r²SCAN ΔSCF on r²SCAN+rVV10 geometries predicts that an F atom (in F4W; bonded to W; one of 2 alike) of the adsorbed product of the step WF5* → WF4* + F* (earlier: WF6 dissociates at its bond to F) on bare monoclinic ZrO2(-111) (coverage 0.75 per nm²) (remark: its lab check passed, but had no case like this; the product may have lower forms) has an E_B(F 1s) (adsorbate-free surface E_vac = 0, calibrated to one experimental line) of 690.64 eV.
r²SCAN ΔSCF on r²SCAN+rVV10 geometries gives an F atom (bonded to Hf of the surface) of reacted HF (split into F (on Hf) and H (on O)) on bare, unpassivated amorphous HfO2 (adsorbate coverage of 0.84 per nm²) (remark: its lab check passed, but had no case like this; one small patch, and a learned potential made the glass; other products may be lower) an E_B(F 1s) (adsorbate-free surface E_vac = 0, calibrated to one experimental line) of 689.63 eV.